First-principles data

| Compound | Space group | Case | Method | Remark | Result |
|---|---|---|---|---|---|
| tetragonal Nb$_5$Pd$_4$P$_4$ | I4/m, no. 87 | relaxed using the r2SCAN functional | DFT (PBEsol) | - | ballistic conductance per unit area across the (001) plane 0.352 ×10¹⁵ S/m²; ballistic conductance per unit area across the (100) plane 0.322 ×10¹⁵ S/m²; ballistic conductance per unit area across the (110) plane 0.323 ×10¹⁵ S/m²; ballistic conductance per unit area across the (101) plane 0.348 ×10¹⁵ S/m²; ballistic conductance per unit area across the (111) plane 0.342 ×10¹⁵ S/m² |
| B-Ta$_2$O$_5$ | C2/c, no. 15 | Sn on the Ta site | DD-RSH-CAM | this method missed its lab check on levels | ZPL (e⁻ capture at q = 0) 3.82 eV; relaxation energy for electron capture in charge state 0 1.79 eV; average vibrational quantum for electron capture by a centre of charge 0 50 meV; lower-bound Huang-Rhys factor for capture of an electron by the defect with charge 0 35.9; classical barrier for electron capture by multiphonon emission at a center of charge 0 0.58 eV; vertical emission energy for radiative electron capture by the 0 state 2.03 eV |
| Zr adatom on ZrSi(001) (CrB-type, Si/Zr-terminated) | - | bulk-terminated surface | r2SCAN + transition-state theory with r2SCAN vibrations | this method missed its lab check on pure metals' adatoms; its lowest form is Zr on Si's site plus Si adatom; uses lower magnetic states in which it wasn't relaxed; this ideal face wouldn't be stable in equilibrium | log10 of the defect diffusivity perpendicular to [100] in cm²/s at 300 °C -22.1; lg(δD) for surface mass transport, δD in cm³/s, T = 100 °C, across [100], stoichiometric crystal -62.9; lg(δD) for surface mass transport, δD in cm³/s, T = 300 °C, across [100], stoichiometric crystal -43.5; lg(δD) for surface mass transport, δD in cm³/s, T = 400 °C, across [100], stoichiometric crystal -38.2 |
| gaseous OCH3 | - | name: methoxy radical | binary-encounter-Bethe (BEB) theory on Hartree-Fock orbitals with an ωB97M-V threshold | not checked against measurements | total ionisation cross section σ$_{ion}$ for 100 eV electrons 4.11 Å²; total ionisation cross section σ$_{ion}$ for 200 eV electrons 3.46 Å²; total ionisation cross section σ$_{ion}$ for 500 eV electrons 2.13 Å²; total ionisation cross section σ$_{ion}$ for 1000 eV electrons 1.31 Å² |
| gas-phase reaction MoHF4 → MoF3 + HF | - | - | PBE0-D3(BJ) | not checked against measurements | heat of reaction at 298 K (ΔH, negative if exothermic) 50.2 kJ mol⁻¹; ΔS(298 K, 1 bar) for the reaction 146 J/(mol K) |
| added oxygen atom in amorphous Ta$_4$N | - | 1 cell, minimum-energy site, neighbor distances d(Ta) = 2.02, 2.05, 2.09, 2.14 Å, excl. ZPE | RPBE on rescaled r2SCAN geometries | not checked against measurements; a most stable site has a host atom moved to another place, and a lower one may have been missed; a learned potential made the glass | incorporation energy per atom at the most stable site (triplet O$_2$ gas reference) -3.67 eV |
| gas-phase reaction CrO2(NMe2)2 → CrO2H(NMe2) + MeN=CH2 | - | - | CCSD(T)//PBE0-D3(BJ) | not checked against measurements | heat of reaction at 298 K (ΔH, negative if exothermic) 137.9 kJ mol⁻¹ |
| F at the Σ11 (113) symmetric tilt boundary about [1-10] in fcc Ir | - | occupying Ir lattice sites, 8.16 solutes per nm² | LAK + Landauer transport | the same calculation in r2SCAN missed its lab check on pure metals' clean boundaries; the solute changed the boundary's structure | additional specific resistance due to the solute 0.669 fΩ m²; ASR (area-specific resistance) 0.969 fΩ m²; R̄ 66.0 %; Landauer conductance per unit area 0.6806 ×10¹⁵ S/m² |
| tetragonal GeSi$_3$ | P-4m2, no. 115 | Rh on the Ge site, ordered alloy | G0W0@r2SCAN + r2SCAN relaxation energies | less sure for a partly filled d or f shell; not converged with the cell's size; not checked against measurements | donor level (+1/0) above E$_v$ 0.50 eV; acceptor level (0/-1) above E$_v$ 0.86 eV |
| H-capped silicon (100)-(2×1) surface, one H on each atom of the dimers | - | (dimethylamino)trimethylsilane adsorbed, surface cell area 1.18 nm² | HSE06-D3(BJ)//r2SCAN+rVV10 | not checked against measurements | molecular ΔE$_{ads}$ (negative for binding) -0.55 eV |
| 4H-SiC | - | Si antisite on the C site next to interstitial H, 4H polytype, charge 0, spin 1/2, on the hexagonal site of C, about Cs symmetry, nucleus: Si with 3 C at 1.85 to 1.88 Å and 1 Si at 2.19 Å, 3.81 Å from the atom with the most spin | hybrid DFT (HSE06) | this charge is never the stable one; the isotropic part lacks core polarization | smallest-magnitude principal value of the ²⁹Si hyperfine tensor -116 MHz; ²⁹Si hyperfine parameter A$_2$ (principal values ordered by magnitude) -117 MHz; ²⁹Si principal hyperfine coupling constant of largest magnitude -186 MHz |
| amorphous In-Ga oxide (In:Ga = 1:5) | - | Ga atom (bonded to 5 O at 1.83 to 2.04 Å), defect-free, quenched sample 1 | LAK on r2SCAN geometries | such values missed their lab check; a learned potential made the glass | ⁷¹Ga quadrupole coupling constant (C_Q) -25.4 MHz |
| gas-phase reaction CClI$_3$⁻ → CI$_3$ + Cl⁻ | - | - | ωB97M-V//ωB97X-D3(BJ) | not checked against measurements | ΔE of dissociation at 0 K 1.14 eV |
| gaseous TiI2⁺ | - | doublet, cation of: titanium diiodide | ωB97X-D3(BJ) | - | harm. freq. (mode 1/3, ascending) 48 cm^-1; harm. freq. (mode 2/3, ascending) 307 cm^-1; harm. freq. (mode 3/3, ascending) 399 cm^-1 |
| initially bare amorphous InGaZnO4, after adsorbing 6.0 HBr per nm² | - | 1.16 nm² cell | HSE06//r2SCAN+rVV10 | a rebuilt layer, which a real surface needn't reach; one patch of a glass that a learned potential made | valence band maximum of the slab's upper half relative to vacuum -7.69 eV; conduction band edge of the slab's upper half on the absolute (vacuum) scale -5.67 eV |
| alpha-quartz SiO$_2$ | - | Re on the Si site, charge -1, spin 2, about C2 symmetry, nucleus: O with 1 Si at 1.57 Å and 1 Re at 1.95 Å, 1.95 Å from the atom with the most spin, mean of 2 alike | r2SCAN on HSE06 geometries | the ground state is unsure; in a test radical the isotropic part was over 25% off the all-electron value | isotropic hyperfine interaction with the oxygen-17 nucleus -9.37 MHz; ¹⁷O dipolar hyperfine coupling T (A∥ = a$_{iso}$ + 2T) 2.45 MHz |